| crystal | system | theory | remark | log10 of the uptake selectivity for Mo(110) over HfO2 (ratio of rates) at 250 °C |
|---|---|---|---|---|
| bare Mo(110) versus amorphous HfO2 with 6.7 OH per nm² | initial uptake of MoCl5 after the inhibitor (dimethylamino)trimethylsilane (100 Pa; a layer with a one-molecule gap in each cell wherever it stays), precursor at 10 Pa | transition-state theory on optB88-vdW//r2SCAN+rVV10 (no better than guessing on published processes) | r2SCAN+rVV10 missed its lab check on sticking probabilities; first steps on ideal surfaces, not a film's selectivity; one patch of a glass that a learned potential made; this approach missed its lab check on selectivity; uptake on Mo(110) may be too high | 0.0 |